Calculations on triclinic AsS5F in P1, #1 with r²SCAN+rVV10 yield an electron effective mass for density of states calculations of 0.86 m_0, a conduction-band effective DOS at 300 K of 2e+19 per cm³, an energy separation to the next conduction band of 0.69 eV, a hole effective mass m_h* of 0.77 m_0, a m*_DOS,h of 1.0 m_0 and a N_V (300 K) of 2.7e+19 per cm³. Calculations on rhombohedral PaPuO4 in R-3m, #166 with r2SCAN yield an electron effective mass for density of states calculations of 4.9 m_0, a conduction-band effective DOS at 300 K of 2.7e+20 per cm³, a CB1–CB2 separation within the CBM spin channel of 0.02 eV, a hole effective mass m_h* of 5.5 m_0, a m*_DOS,h of 8.3 m_0 and a N_V (300 K) of 6e+20 per cm³. With r²SCAN+U, we obtain for ScVSbO6 in C2/c an electron effective mass for density of states calculations of 4.7 m_0, a conduction-band effective DOS at 300 K of 2.6e+20 per cm³, a CB1–CB2 separation within the CBM spin channel of 0.00 eV, an energy separation to the opposite-spin conduction band minimum of 0.66 eV, a hole effective mass m_h* of 7.7 m_0 and a m*_DOS,h of 6.4 m_0. Calculations on triclinic C18H28N4O8 in P-1, #2 with r²SCAN+rVV10 yield an electron effective mass for density of states calculations of 6.3 m_0, a conduction-band effective DOS at 300 K of 4e+20 per cm³, an energy separation to the next conduction band of 0.01 eV, a hole effective mass m_h* of 11 m_0, a m*_DOS,h of 6.8 m_0 and a N_V (300 K) of 4.4e+20 per cm³. Calculations on cubic double perovskite Cs2AgFeBr6 with r²SCAN+U+rVV10 yield an electron effective mass for density of states calculations of 1.6 m_0, a conduction-band effective DOS at 300 K of 5.2e+19 per cm³, a CB1–CB2 separation within the CBM spin channel of 0.19 eV, a hole effective mass m_h* of 0.58 m_0, a m*_DOS,h of 1.3 m_0 and a N_V (300 K) of 3.9e+19 per cm³. With r²SCAN+rVV10, we obtain for Y2CuScTe5 in Cmc21 an electron effective mass for density of states calculations of 0.44 m_0, a conduction-band effective DOS at 300 K of 7.4e+18 per cm³, an energy separation to the next conduction band of 0.56 eV, a hole effective mass m_h* of 0.43 m_0, a m*_DOS,h of 0.56 m_0 and a N_V (300 K) of 1e+19 per cm³. Calculations on monoclinic KCu3S2 in C2/m, #12 with r2SCAN yield an electron effective mass for density of states calculations of 0.30 m_0, a conduction-band effective DOS at 300 K of 4.2e+18 per cm³, an energy separation to the next conduction band of 0.57 eV, a hole effective mass m_h* of 0.85 m_0, a m*_DOS,h of 2.1 m_0 and a N_V (300 K) of 7.6e+19 per cm³. With r2SCAN, we obtain for SrLaGa3O7 in Cmm2 an electron effective mass for density of states calculations of 0.40 m_0, a conduction-band effective DOS at 300 K of 6.4e+18 per cm³, an energy separation to the next conduction band of 1.34 eV, a hole effective mass m_h* of 2.5 m_0, a m*_DOS,h of 3.0 m_0 and a N_V (300 K) of 1.3e+20 per cm³. Calculations on orthorhombic Y2O2(CO3) in Cmcm, #63 with r2SCAN yield an electron effective mass for density of states calculations of 1.9 m_0, a conduction-band effective DOS at 300 K of 6.8e+19 per cm³, an energy separation to the next conduction band of 0.00 eV, a hole effective mass m_h* of 1.7 m_0, a m*_DOS,h of 2.9 m_0 and a N_V (300 K) of 1.3e+20 per cm³. Calculations on monoclinic C6H8N4O6S2 in C2/c, #15 with r²SCAN+rVV10 yield an electron effective mass for density of states calculations of 7.4 m_0, a conduction-band effective DOS at 300 K of 5.1e+20 per cm³, an energy separation to the next conduction band of 0.00 eV, a hole effective mass m_h* of 3.8 m_0, a m*_DOS,h of 11 m_0 and a N_V (300 K) of 8.7e+20 per cm³. With r2SCAN, we obtain for cubic Cu6VWSe8 in F-43m, #216 an electron effective mass for density of states calculations of 5.6 m_0, a conduction-band effective DOS at 300 K of 3.3e+20 per cm³, a CB1–CB2 separation within the CBM spin channel of 0.04 eV, an energy separation to the opposite-spin conduction band minimum of 0.01 eV, a hole effective mass m_h* of 2.1 m_0 and a m*_DOS,h of 3.6 m_0. Calculations on trigonal Cs2ReF6 in P-3m1, #164 with r2SCAN yield an electron effective mass for density of states calculations of 22 m_0, a conduction-band effective DOS at 300 K of 2.7e+21 per cm³, a CB1–CB2 separation within the CBM spin channel of 0.01 eV, a m*_DOS,h of 33 m_0, a N_V (300 K) of 4.7e+21 per cm³ and a VB1–VB2 splitting in the spin channel of the VBM of 0.00 eV.